Hf2ZrTiS8 (P2/m), +3.38% shear strain between [010] and [001] by PET-OMAD-S+D3(BJ) (machine-learned potential) -> strain energy 1.447 meV atom⁻¹, shearing stress 0.695 GPa
Sn₂Pt₂S₄Te₃Se, nanosheet, +4.5% uniaxial strain along a shortest lattice vector by PBEsol -> strain energy 14.08 meV atom⁻¹, uniaxial stress as force per unit width (positive for tension) 2.502 N/m
SnGe₂SiO₈ (P1̄), +2% biaxial strain in the (001) plane by PBEsol -> strain energy 9.057 meV atom⁻¹, mean in-plane stress σ∥ (positive = tensile) 7.197 GPa
HfPtSi (Pnma), +1.5% biaxial strain in the (001) plane by r²SCAN -> strain energy 7.752 meV atom⁻¹, mean in-plane stress σ∥ (positive = tensile) 5.096 GPa
Li₂ClI (R3̄m), -3.6% biaxial strain in the (10-10) plane by LDA -> strain energy 11.35 meV atom⁻¹, mean in-plane stress σ∥ (positive = tensile) -2.566 GPa
GaAlN₂ (P3m1), -1% biaxial strain in the (0001) plane by PET-MAD-S 1.6 (machine-learned potential) -> strain energy 3.047 meV atom⁻¹, mean in-plane stress σ∥ (positive = tensile) -4.556 GPa
GaAlAsSb (R3m), +1.5% uniaxial strain along [0001] by PBEsol -> strain energy 1.880 meV atom⁻¹, stress along the uniaxial loading direction (positive for tension) 1.618 GPa
Al₂PAs (P3m1), +1% biaxial strain in the (0001) plane by PBE -> strain energy 2.244 meV atom⁻¹, mean in-plane stress σ∥ (positive = tensile) 1.645 GPa
In₄Se₃S, nanosheet, +2% biaxial strain in its plane by PBE -> strain energy 5.347 meV atom⁻¹, average in-plane stress σ2D (+ tensile, − compressive) 1.188 N/m
AgCrTe₂ (R3m), +3% biaxial strain in the (0001) plane by SevenNet-l3i5 (machine-learned potential) -> strain energy 10.18 meV atom⁻¹, mean in-plane stress σ∥ (positive = tensile) 2.064 GPa
diopside (calcium magnesium disilicate) (C2/c), -0.75% uniaxial strain along [010] by rigid-ion Morse (force field) -> strain energy 0.262 meV atom⁻¹, stress along the uniaxial loading direction (positive for tension) -1.002 GPa
LiGaS₂ (lithium gallium disulfide) (P2₁), +2.4% uniaxial strain along [100] by PET-OMAD-S (machine-learned potential) -> strain energy 2.007 meV atom⁻¹, stress along the uniaxial loading direction (positive for tension) 1.333 GPa
Ge₃Si (P3̄m1), +1.6% uniaxial strain along [0001], other dimensions held by Tersoff (force field) -> strain energy 2.930 meV atom⁻¹, stress along the uniaxial loading direction (positive for tension) 2.642 GPa
KLiBi₂O₆ (R32), -2% uniaxial strain along [1-100] by LDA -> strain energy -17.06 meV atom⁻¹, stress along the uniaxial loading direction (positive for tension) -3.735 GPa
MgAgP (Pnma), -1.5% biaxial strain in the (001) plane by PBE -> strain energy 2.472 meV atom⁻¹, mean in-plane stress σ∥ (positive = tensile) -1.510 GPa
rock-salt NaF (Fm-3m), +1.5% shear strain between [001] and [110] by PBE -> strain energy 0.247 meV atom⁻¹, shearing stress 0.396 GPa
In₂ClBr, nanosheet, +3% biaxial strain in its plane by SevenNet-l3i5 (machine-learned potential) -> strain energy 5.273 meV atom⁻¹, average in-plane stress σ2D (+ tensile, − compressive) 0.503 N/m
In₂SeS (P6̄m2), +1.5% biaxial strain in the (0001) plane by PET-OMat-S+D3(BJ) (machine-learned potential) -> strain energy 3.119 meV atom⁻¹, mean in-plane stress σ∥ (positive = tensile) 1.119 GPa
ZrTiGe2 (Pmma), -2% biaxial strain in the (001) plane by MACE-MPA-0 (machine-learned potential) (remark: doubtful) -> strain energy 14.82 meV atom⁻¹, mean in-plane stress σ∥ (positive = tensile) -7.031 GPa
R8 Si (R-3), +2% biaxial strain in the (0001) plane, other dimensions held by r²SCAN -> strain energy 9.829 meV atom⁻¹, mean in-plane stress σ∥ (positive = tensile) 4.236 GPa
AlN (aluminium nitride), +1.5% uniaxial strain along [11-20] by MACE-MPA-0+D3(BJ) (machine-learned potential) -> strain energy 2.130 meV atom⁻¹, stress along the uniaxial loading direction (positive for tension) 4.349 GPa
Ta₄Nb₃C₇ (R3̄m), +3% biaxial strain in the (0001) plane, other dimensions held by PET-MAD-S 1.6 (machine-learned potential) -> strain energy 32.01 meV atom⁻¹, mean in-plane stress σ∥ (positive = tensile) 15.19 GPa
Sc₂O₃ (scandium sesquioxide) (R3m), +1% uniaxial strain along [1-100] by PBEsol -> strain energy 0.491 meV atom⁻¹, stress along the uniaxial loading direction (positive for tension) 1.342 GPa
YSc₃InN₅ (R3m), +2.25% shear strain between [1-100] and [0001] by PBEsol -> strain energy 2.094 meV atom⁻¹, shearing stress 2.478 GPa
WS₂ (tungsten(IV) sulfide) (P6₃/mmc), +1% uniaxial strain along [11-20] by r²SCAN (remark: doubtful: it includes the strain energy of another functional's geometry) -> strain energy -1.262 meV atom⁻¹
SiGe (P6̄m2), +1.6% biaxial strain in the (0001) plane, other dimensions held by Tersoff (force field) -> strain energy 7.166 meV atom⁻¹, mean in-plane stress σ∥ (positive = tensile) 3.257 GPa
Bi₂Se (P3̄m1), +3% biaxial strain in the (10-10) plane by GFN1-xTB (tight binding) (remark: doubtful: the cells may differ in a second way, such as a distortion that only some of them made, so their differences needn't come from the stated change) -> strain energy -11.02 meV atom⁻¹, mean in-plane stress σ∥ (positive = tensile) 2.087 GPa
CuSnZn₂O₄ (C2/m), +1.5% biaxial strain in the (001) plane by PET-OMat-S (machine-learned potential) -> strain energy 2.411 meV atom⁻¹, mean in-plane stress σ∥ (positive = tensile) 1.842 GPa
MgPb (P4/mmm), +3.6% biaxial strain in the (001) plane by PBE (remark: doubtful) -> strain energy 4.844 meV atom⁻¹
Fe₂CoNi (P4/mmm), +1% biaxial strain in the (100) plane by PET-OMat-S (machine-learned potential) -> strain energy -0.036 meV atom⁻¹, mean in-plane stress σ∥ (positive = tensile) -0.067 GPa
rock salt lithium chloride (Fm3̄m), +2% uniaxial strain along [111], other dimensions held by BLYP -> strain energy 1.091 meV atom⁻¹, stress along the uniaxial loading direction (positive for tension) 1.190 GPa
TiCrC₂ (R3̄m), +1.5% biaxial strain in the (0001) plane by PET-OMat-S (machine-learned potential) -> strain energy 5.795 meV atom⁻¹, mean in-plane stress σ∥ (positive = tensile) 6.500 GPa